First-principles data

- (101)-oriented alpha-cristobalite SiO₂ with 4.9 Q3 Si-OH surface sites per nm², band of the O-H stretch of OH bonded to Hf (one mode per cell) at the reacting site before the step O-HfCl2(OH)* + H2O → O-HfCl(OH)2* + HCl (earlier: HfCl4 binds at O-H and loses Cl as HCl, then H2O replaces the grafted group's Cl with OH, releasing HCl), A_cell = 1.6 nm²: r2SCAN+rVV10 average bond length for the stretching mode 0.963 angstrom, bond-projected interatomic force constant in Cartesian coordinates 49.5 eV/Å²
- Si(100)-(2×1):H,OH (one of each per dimer, OH at the same end of every dimer in a row), band of the O-H stretch of hydrogen-bonded OH bonded to Si (one mode per cell) at the reacting site before the step O-H* + O-MoO2Cl* → (O)2MoO2* + HCl (earlier: MoO2Cl2 binds at O-H and loses Cl as HCl), A_cell = 1.2 nm²: rev-vdW-DF2 average bond length for the stretching mode 0.984 angstrom
- hydroxylated monoclinic HfO₂(-111) with terminal and bridging OH densities of 2.3 and 2.3 nm⁻² respectively, band of the antisymmetric Hf-O stretch of O bonded to three Hf and Mo (one mode per cell) at the reacting site after the step O-MoO2Cl* + H2O → O-MoO2(OH)* + HCl (earlier: MoO2Cl2 binds at O-H and loses Cl as HCl), A_cell = 1.3 nm²: r2SCAN+rVV10 (remark: the product may have lower forms) average bond length for the stretching mode 2.219 angstrom, bond-projected interatomic force constant in Cartesian coordinates 1.4 eV/Å²
- amorphous InGaZnO₄ with 6.9 OH/nm², band of the Ga-O stretch of O bonded to Ga and W (one mode per cell) at the reacting site before the step O-WF5* + H2O → O-WF4(OH)* + HF (earlier: WF6 binds at O-H and loses F as HF), A_cell = 1.2 nm²: rev-vdW-DF2 (remark: one small patch, and a learned potential made the glass) average bond length for the stretching mode 1.916 angstrom
- (0001)-oriented β-Si₃N₄ with 6.0 NH₂ and 6.0 NH surface species per nm², band of the Si-N stretch of NH2 bonded to Hf and Si (one mode per cell) at the reacting site after the step N-Hf(NH2)(NEtMe)2* + NH3 → N-Hf(NH2)2(NEtMe)* + HNEtMe (earlier: Hf(NEtMe)4 binds at N-H and loses NEtMe as HNEtMe, then NH3 replaces the grafted group's NEtMe with NH2, releasing HNEtMe), A_cell = 1.5 nm²: rev-vdW-DF2 (remark: the product may have lower forms) average bond length for the stretching mode 1.772 angstrom
- bare Ru(0001), band of the symmetric C-H stretch of CH3 bonded to three Ru (one mode per cell) at the reacting site after the step AlMe2(OiPr) → AlMe(OiPr)* + Me*, 1.0 nm² cell: rev-vdW-DF2 (remark: the product may have lower forms) average bond length for the stretching mode 1.128 angstrom